First-principles data

* PbZrO3 in Pbam, P on Zr's site: r2SCAN with HSE06 band edges (remark: the host's gap is unsure; this method missed its lab check) (+/-) charge transition level above the VBM 3.19 eV, (+/-) charge transition level below the CBM 0.66 eV
* 4H-silicon carbide, pair made of a substitutional boron impurity at the carbon site and a substitutional phosphorus impurity at the carbon site, lowest formation energy configuration for each q: HSE06 (remark: its two charges lie on unlike sites or axes; not checked against measurements) (+/0) charge transition level above the VBM 0.51 eV, shift per unit pressure of the (+1/0) defect level measured from the valence band edge, E_T − E_V 5 meV/GPa, rate of change with pressure of E_C − E_T for the (+1/0) level -3 meV/GPa
* monoclinic hafnium oxide, substitutional cobalt impurity at the hafnium site, total spin moment of 3 μB in the +2 charge state and 2 μB in the +1 charge state, with a metastable structure in the +2 charge state: HISS (remark: the same atoms are lower as another defect; the spin is unsure; the host itself traps this carrier about as well; this method missed its lab check) (2+/+) charge transition level above the VBM 0.66 eV, (2+/+) charge transition level below the CBM 5.91 eV
* alpha-silicon nitride in P31c, substitutional hafnium impurity at the silicon site, at the 6c position, 4 × N at ⟨d⟩ = 1.74 Å: DD-RSH-CAM (remark: spin-orbit coupling matters here, and is left out; less sure for a partly filled d or f shell; a charge may not be stable; the carriers may be the host's own) (-/2-) charge transition level above the VBM 6.23 eV, (-/2-) charge transition level below the CBM 1.02 eV, (2-/3-) charge transition level above the VBM 6.32 eV, (2-/3-) charge transition level below the CBM 0.93 eV, (3-/4-) charge transition level above the VBM 6.46 eV, (3-/4-) charge transition level below the CBM 0.79 eV